According to PET-OMat-S (machine-learned potential), a (1 0 0) slab of Pu2Ni2Sn intermetallic in P4/mbm (slab thickness = 10.5 Å) (remark: not the ground state) has a γ_surf of 1.21 J/m2.

According to SOGGA, the point defect Al(B) (next to 3 N) in B5N4As in Imm2 (1/25 substitution) (remark: doubtful: it includes the strain energy of another functional's geometry) has a substitutional energy of 1.54 eV.

At the PET-OMat-S (machine-learned potential) level, a (1 1 0) slab of Ba3Ga2 intermetallic in C2/c (slab thickness = 6.1 Å) shows a γ_surf of 0.18 J/m2.

At the HSE03 level, TiCoCuAl intermetallic in F-43m shows an electronic density of states near the Fermi level (within about 0.4 eV) of 0.637 states/eV per atom.

According to HISS, a (11-20) slab of InAl3PAs3 in P3m1 (slab thickness = 10.1 Å) has a CBM depth below vacuum of 3.65 eV.

According to SevenNet-l3i5+D3(BJ) (machine-learned potential), BaScCuTe3 in P21/m has a K0 of 33 GPa.

At the HSE06 level, Ba2Ca2Sn2AsP3 in Cm shows a mean bond length at the As site for 3-fold coordination of 2.861 angstrom and a mean bond length at the P site for 3-fold coordination of 2.753 angstrom.

According to LDA, a (0 1 0) slab of Ru3Pt2Ag intermetallic in Cm (slab thickness = 8.1 Å) (remark: doubtful: it includes the strain energy of another functional's geometry) has a γ_surf of 2.72 J/m2.

According to PET-OMat-S (machine-learned potential), a (1 0 0) slab of hafnium zirconium cobalt silicide HfZrCoSi2 in I-4m2 (slab thickness = 7.6 Å) has a γ_surf of 1.66 J/m2.

At the PBEsol level, ZrIrSn intermetallic in Pnma shows an electronic density of states near the Fermi level (within about 0.4 eV) of 0.513 states/eV per atom.

According to PET-MAD-S 1.6 (machine-learned potential), the neutral point defect Zn(i) in mercury zinc telluride HgZnTe2 in P1 (supercell size: 24 atoms, reference: pure elements) has a ΔEf of 0.69 eV.

According to PBEsol, the point defect Y(Hf) in a sheet of HfTeSe4 (16.7% Y-doped) (remark: doubtful) has an E_vac − EF of 5.88 eV.